Calculated properties

## gallium aluminum arsenide GaAl3As4 (space group #160), neutral vacancy on the aluminum sublattice (V_Al) (site 2 of 6), 48 atoms per supercell
mTASK results
calculated maximum bandgap in the neighbourhood of the Fermi energy: 1.682 eV
calculated energy gap between occupied and unoccupied states: 0.000 eV
experimental value: undoped Ga0.25Al0.75As (alloy, F-43m): band gap = 2.0 eV (300 K, indirect, Schottky barrier photoresponse)

## SrHOI (space group #186), neutral vacancy on the hydrogen sublattice (V_H), 32 atoms per supercell
DD-RSH-CAM results
remark: doubtful
calculated maximum bandgap in the neighbourhood of the Fermi energy: 4.172 eV

## gallium aluminum nitride Ga5AlN6 (space group #25), substitutional mercury on the gallium site (Hg_Ga) (site 1 of 3), 1 of 20 replaced
DD-r²SCANH results
remark: doubtful: the k-mesh, or the interpolation on it, may be too coarse
calculated maximum bandgap in the neighbourhood of the Fermi energy: 1.942 eV
calculated energy gap between occupied and unoccupied states: 0.331 eV
total spin moment per cell: 1 Bohr magnetons
maximum site-projected spin moment: 0.334 Bohr magnetons

## Ga8TeSe5S2 (space group #156), neutral antisite sulfur on the gallium sublattice (S_Ga) (site 7 of 8), 48 atoms per supercell
HSE03 results
calculated maximum bandgap in the neighbourhood of the Fermi energy: 0.707 eV
calculated energy gap between occupied and unoccupied states: 0.000 eV
total spin moment per cell: 1 Bohr magnetons
maximum site-projected spin moment: 0.231 Bohr magnetons